First-principles data

With r2SCAN meta-GGA, we obtain for an O atom (bonded to 1 In and 2 Ga; 3.43 Å from the defect) at interstitial H (charge +1; as a hydroxyl; nearest metals Ga at 2.5 Å, Zn at 2.5 Å, Zn at 2.7 Å, Ga at 2.8 Å and Ga at 3.0 Å) in amorphous InGaZnO4 (remark: such values missed their lab check; a learned potential made the glass; includes a lasting rearrangement of the glass) a ¹⁷O QCC (C_Q) of 5.65 MHz and an asymmetry parameter η of the electric field gradient tensor of 0.43. Calculations on an O atom (bonded to 2 In, 1 Ga and 1 Zn; to 2 In, 2 Ga and 1 Zn without the defect; 2.35 Å from the defect) at an O vacancy (charge 0; the missing O was bonded to 2 In and 1 Ga; nearest metals Ga at 1.4 Å, In at 1.8 Å, In at 2.3 Å, Zn at 2.7 Å and Zn at 3.4 Å) in amorphous In-Ga-Zn oxide (In:Ga:Zn = 4:2:3) with HSE06 on r2SCAN geometries (remark: such values missed their lab check; a learned potential made the glass) yield a ¹⁷O QCC (C_Q) of 2.34 MHz. Calculations on an O atom (bonded to 1 In, 1 Ga and 1 Zn; 3.32 Å from the defect) at an O vacancy (charge +2; the missing O was bonded to 2 Ga and 1 Zn; nearest metals Ga at 2.1 Å, Zn at 2.4 Å, Zn at 3.1 Å, Ga at 3.2 Å and Zn at 3.5 Å) in non-crystalline In–Ga–Zn oxide with [In]:[Ga]:[Zn] = 1:1:2 with r2SCAN meta-GGA (remark: such values missed their lab check; a learned potential made the glass) yield a ¹⁷O QCC (C_Q) of 4.97 MHz and an asymmetry parameter η of the electric field gradient tensor of 0.39. Calculations on an O atom (bonded to 1 In and 2 Ga at 1.85 to 2.23 Å) in amorphous In-Ga-O with In:Ga = 1:2 (melt-quench model no. 2, without defects) with HSE06 on r2SCAN geometries (remark: such values missed their lab check; a learned potential made the glass) yield a ¹⁷O QCC (C_Q) of 6.63 MHz. Calculations on an O atom (bonded to 3 Ga at 1.85 to 1.90 Å) (the lower in coupling of 2 such) in amorphous Ga2O3 (defect-free, quenched sample 1) with HSE06 on r2SCAN geometries (remark: such values missed their lab check; a learned potential made the glass) yield a ¹⁷O QCC (C_Q) of 5.30 MHz. Calculations on an O atom (bonded to 3 In and 1 Ga at 2.11 to 2.28 Å) in amorphous In-Ga-O with In:Ga = 1:1 (melt-quench model no. 4, without defects) with r2SCAN meta-GGA (remark: such values missed their lab check; a learned potential made the glass) yield a ¹⁷O QCC (C_Q) of -2.46 MHz and an asymmetry parameter η of the electric field gradient tensor of 0.23. With HSE06 on r2SCAN geometries, we obtain for an O atom (bonded to 2 In and 2 Zn; 2.65 Å from the defect) at interstitial H (charge -1; as H on metal; nearest metals Zn at 1.6 Å, Zn at 1.8 Å, In at 2.6 Å, In at 2.8 Å and Zn at 3.2 Å) in amorphous In-Zn-O with In:Zn = 1:1 (remark: such values missed their lab check; a learned potential made the glass; usually not the lowest form at this charge; includes a lasting rearrangement of the glass) a ¹⁷O QCC (C_Q) of 0.90 MHz. With HSE06 on r2SCAN geometries, we obtain for an O atom (bonded to 1 In and 3 Zn; 3.43 Å from the defect) at interstitial H (charge -1; as H on metal; nearest metals In at 1.7 Å, Ga at 2.6 Å, Zn at 2.7 Å, Ga at 2.8 Å and Zn at 3.1 Å) in non-crystalline In–Ga–Zn oxide with [In]:[Ga]:[Zn] = 2:1:3 (remark: such values missed their lab check; a learned potential made the glass; usually not the lowest form at this charge; includes a lasting rearrangement of the glass; the sign means little, as η is near 1) a ¹⁷O QCC (C_Q) of -1.56 MHz. With r2SCAN with semicore states, we obtain for an O atom (bonded to 2 In and 2 Zn at 1.86 to 2.22 Å) in non-crystalline In–Ga–Zn oxide with [In]:[Ga]:[Zn] = 2:1:1 (melt-quench model no. 4, without defects) (remark: such values missed their lab check; a learned potential made the glass) a ¹⁷O QCC (C_Q) of -2.00 MHz. With HSE06 on r2SCAN geometries, we obtain for an O atom (bonded to 1 In, 1 Ga and 1 Zn; 1.81 Å from the defect) at interstitial H (charge -1; as a hydroxyl; nearest metals Zn at 2.4 Å, Zn at 2.4 Å, Zn at 2.6 Å, In at 2.9 Å and In at 3.0 Å) in non-crystalline In–Ga–Zn oxide with [In]:[Ga]:[Zn] = 2:1:2 (remark: such values missed their lab check; a learned potential made the glass; it may ionize in a larger cell; metals trap two of the electrons, and in HSE06 such forms are almost never as stable as charge +1; includes a lasting rearrangement of the glass) a ¹⁷O QCC (C_Q) of 4.38 MHz. Calculations on an O atom (neighbours Ga at 1.81 Å (which has 4 O), Zn at 2.00 Å (5 O), In at 2.16 Å (5 O); 2.41 Å from the defect) at interstitial H (charge -1; as H on metal; nearest metals Zn at 1.6 Å, In at 2.1 Å, Ga at 2.7 Å, In at 2.8 Å and In at 3.3 Å) in non-crystalline In–Ga–Zn oxide with [In]:[Ga]:[Zn] = 2:2:1 with HSE06 on r2SCAN geometries (remark: such values missed their lab check; a learned potential made the glass; usually not the lowest form at this charge; includes a lasting rearrangement of the glass) yield a ¹⁷O QCC (C_Q) of -4.61 MHz and an asymmetry parameter η of the electric field gradient tensor of 0.24. Calculations on an O atom (of a hydroxyl; neighbours In at 2.11 Å (which has 6 O), In at 2.14 Å (6 O); H at 0.983 Å; 0.98 Å from the defect) at interstitial H (charge -1; as a hydroxyl; nearest metals In at 2.6 Å, Ga at 2.7 Å, In at 2.7 Å, In at 3.1 Å and Zn at 3.2 Å) in non-crystalline In–Ga–Zn oxide with [In]:[Ga]:[Zn] = 10:1:1 with LAK on r2SCAN geometries (remark: such values missed their lab check; a learned potential made the glass; metals trap two of the electrons, and in HSE06 such forms are almost never as stable as charge +1; includes a lasting rearrangement of the glass) yield a ¹⁷O QCC (C_Q) of -6.28 MHz and an asymmetry parameter η of the electric field gradient tensor of 0.65. With LAK on r2SCAN geometries, we obtain for an O atom (bonded to 1 In and 2 Ga; to 2 Ga without the defect; 2.56 Å from the defect) at interstitial H (charge -1; as H on metal; nearest metals In at 1.7 Å, Zn at 2.8 Å, In at 3.1 Å, Ga at 3.2 Å and Ga at 3.2 Å) in non-crystalline In–Ga–Zn oxide with [In]:[Ga]:[Zn] = 3:2:1 (remark: such values missed their lab check; a learned potential made the glass; usually not the lowest form at this charge) a ¹⁷O QCC (C_Q) of 5.31 MHz. Calculations on an O atom (bonded to 2 In, 1 Ga and 1 Zn; to 1 In, 1 Ga and 1 Zn without the defect; 2.50 Å from the defect) at interstitial H (charge -1; as a hydroxyl; nearest metals Ga at 2.4 Å, Zn at 2.6 Å, In at 2.9 Å, Zn at 3.0 Å and Zn at 3.0 Å) in non-crystalline In–Ga–Zn oxide with [In]:[Ga]:[Zn] = 1:3:2 with r2SCAN meta-GGA (remark: such values missed their lab check; a learned potential made the glass; metals trap two of the electrons, and in HSE06 such forms are almost never as stable as charge +1; includes a lasting rearrangement of the glass) yield a ¹⁷O QCC (C_Q) of 2.38 MHz and an asymmetry parameter η of the electric field gradient tensor of 0.81.